Task: estimate the r2SCAN with HSE06 band edges result for a vacancy on the Sn sublattice in chalcopyrite As2BeSn.
Answer: unpaired-spin count for q = -3 1

Task: estimate the r2SCAN with HSE06 band edges result for Al on the Te site in AlO6TeY (space group P-31c) (remark: further charges may be stable).
Answer: unpaired-spin count for q = 0 3, unpaired-spin count for q = -2 1 and unpaired-spin count for q = -3 0.00

Q: What does r2SCAN give for the (101) facet of chalcopyrite silver aluminum disulfide (terminated by S over Al, from the bulk band edges)?
A: The EA is 3.95 eV.

Q: What does r2SCAN give for a neutral vacancy on the Ni sublattice in C4NiSc3 (space group Immm) (Ni-rich regime)?
A: The formation energy without structural relaxation is 3.28 eV and the change in net magnetisation is 0.0 μ_B.